First-principles data

H_O in a-InGaZnO4 (cooling rate 270 K/ps), q = +1, H–Zn = 1.65 Å, H–Ga = 1.80 Å, nearest O at 2.48 Å from H by r²SCAN (remark: a learned potential made the glass; this method's wavenumbers just missed their lab check) -> highest harmonic wavenumber of H 1646 cm-1, Bader charge of H -0.46 e